Calculated properties

We ran r²SCAN on Pd2Pt (space group I4/mmm) and found that its Pd atomic magnetic moment μ(Pd) is 0.45 Bohr magnetons and its Pt atomic magnetic moment μ(Pt) is 0.43 Bohr magnetons. When Hf2RhAl3 (space group R-3m) is calculated with r²SCAN, the unscreened free-carrier plasma energy ħω_p is 4.02 eV, the minimum principal-axis bare plasma energy ħω_p,min is 3.75 eV, the first (lowest) plasmon energy is 18.29 eV, the LSPR quality factor −ε′/ε″ (λ = 633 nm) is 0.23, the total solar absorptance of an opaque surface is 41 % and the daylight transmittance of a 10 nm film is 27 %. We ran r²SCAN shifted to the HSE06 gap on AgCuF3 (space group P6_3/mmc) and found that its photon energy hν at the 1 per micron onset of direct absorption is 2.94 eV, its calculated onset–gap separation (E_onset − E_gap) is 0.11 eV, its photon energy hν at the 10 per micron onset of direct absorption is 3.24 eV, its direct optical absorption coefficient α at λ = 589 nm is 0.00 per μm and its ideal solar conversion efficiency of a 0.5 micron thick PV cell without phonon-assisted absorption is 5.1 %. When Cu2PtSn (space group Pmmn) is calculated with HSE, the calculated band gap is 0.0 eV.